DFT results

At the PBEsol level, a sheet of NbWSe4 (+0.5% biaxial strain in its plane) shows an average nearest-neighbour interatomic distance of 2.540 Å, a thickness between the outermost atoms of 3.387 Å, a shortest bond length from W to its first coordination sphere of 2.526 Å and a longest W bond length in the first coordination shell of 2.548 Å.
At the r²SCAN level, SrSn2 [#191] (with the lattice vectors of SrGa2) shows an average nearest-neighbour interatomic distance of 2.809 Å and a mean Sn-site bond distance (CN = 3) of 2.487 Å.
At the r²SCAN level, ZrNbN2 [#74] (+1% strain along [100], no Poisson relaxation) shows an average nearest-neighbour interatomic distance of 2.246 Å, a shortest bond length from Nb to its first coordination sphere of 2.241 Å and a longest Nb bond length in the first coordination shell of 2.260 Å.
According to PBEsol, WAs2 [#139] (with the lattice vectors of WSi2) has an average nearest-neighbour interatomic distance of 2.603 Å and a mean As-site bond distance (CN = 10) of 2.610 Å.
At the PBE+D3(BJ) level, Pt3SSe5 [#156] (-1.5% strain along [11-20], no Poisson relaxation) shows an average nearest-neighbour interatomic distance of 2.490 Å, a shortest bond length from Se to its first coordination sphere of 2.498 Å and a longest Se bond length in the first coordination shell of 2.519 Å.
At the PBE level, magnesite (MgCO3) [#167] ((0001) biaxial strain, ε_∥ = +3%, ε_⊥ = 0) shows an average nearest-neighbour interatomic distance of 1.480 Å, a shortest bond length from C to its first coordination sphere of 1.304 Å and a longest C bond length in the first coordination shell of 1.304 Å.
At the PBE level, Sr2ZrHfO6 [#123] (with the lattice vectors of Sr2ZrTiO6) shows an average nearest-neighbour interatomic distance of 2.196 Å and a mean Hf-site bond distance (CN = 6) of 2.030 Å.
According to PBE, a freestanding sheet of GeBiSbTe4 (both in-plane lattice constants changed by -1%) has an average nearest-neighbour interatomic distance of 2.999 Å, a thickness between the outermost atoms of 11.35 Å, a shortest bond length from Bi to its first coordination sphere of 3.052 Å and a longest Bi bond length in the first coordination shell of 3.267 Å.
According to r²SCAN, TiO2 [#137] (with the lattice vectors of HfO2) has an average nearest-neighbour interatomic distance of 1.947 Å and a mean Ti-site bond distance (CN = 4) of 1.947 Å.
According to r²SCAN, cubic perovskite KSnI3 (with the lattice vectors of RbSnI3) has an average nearest-neighbour interatomic distance of 3.370 Å and a mean K-site bond distance (CN = 12) of 4.402 Å.
At the PBE level, ScInGaN3 [#156] (+2.25% strain along [1-100], no Poisson relaxation) shows an average nearest-neighbour interatomic distance of 2.059 Å, a shortest bond length from In to its first coordination sphere of 2.151 Å and a longest In bond length in the first coordination shell of 2.205 Å.
According to PBE+D3(BJ), As2S3 [P-1] (-2.25% uniaxial strain along [100], other dimensions held) has an average nearest-neighbour interatomic distance of 2.279 Å, a shortest bond length from S to its first coordination sphere of 2.267 Å and a longest S bond length in the first coordination shell of 2.305 Å.